Task: estimate the SevenNet-l3i5 (machine-learned potential) result for neutral antisite Si on the Hf sublattice (Si_Hf) in Co1 Hf1 Si1 [No. 62] (24-atom cell, μi = μi(pure element)).
Answer: defect formation energy 2.2 eV

Q: What does HSE06 hybrid DFT give for a neutral Mg vacancy (14-fold site) in CaMg8Al4 [C2/m] (26-atom cell, from the pure elements) (remark: doubtful: it includes the strain energy of another functional's geometry)?
A: The defect formation energy is 1.0 eV.

Task: estimate the HSE06 hybrid DFT result for neutral antisite Cu on the In sublattice (Cu_In) (site 3 of 3) in Cu1 In5 Pd6 [No. 12] (24-atom cell, μi = μi(pure element)) (remark: doubtful: it includes the strain energy of another functional's geometry).
Answer: defect formation energy 0.6 eV

Q: What does GAM give for neutral antisite Ag on the Hf sublattice (Ag_Hf) (site 1 of 2) in Ag1 Hf3 Pd12 [No. 123] (32-atom cell, μi = μi(pure element)) (remark: doubtful: it includes the strain energy of another functional's geometry)?
A: The defect formation energy is 2.8 eV.

Task: estimate the r2SCAN meta-GGA result for a neutral Mg vacancy (V_Mg) (next to 2 Bi, 4 Mg and 6 Sn) in Bi1 Mg6 Sn5 [No. 12] (24-atom cell, μi = μi(pure element)) (remark: doubtful).
Answer: defect formation energy 0.2 eV

Task: estimate the r2SCAN meta-GGA result for a neutral Ca vacancy in SrCaCu2P2 [P-3m1] (24-atom cell, from the pure elements).
Answer: defect formation energy 3.8 eV

Task: estimate the HSE06 hybrid DFT result for neutral antisite Co on the Al sublattice (Co_Al) in Al1 Co2 Zr2 [No. 127] (30-atom cell, μi = μi(pure element)) (remark: doubtful: it includes the strain energy of another functional's geometry).
Answer: defect formation energy -5.5 eV

Q: What does r2SCAN+SOC give for neutral antisite Al on the Zn sublattice (Al_Zn) (site 1 of 2) in Al1 Zn3 Zr4 [No. 123] (32-atom cell, μi = μi(pure element)) (remark: doubtful: it includes the strain energy of another functional's geometry)?
A: The defect formation energy is -0.3 eV.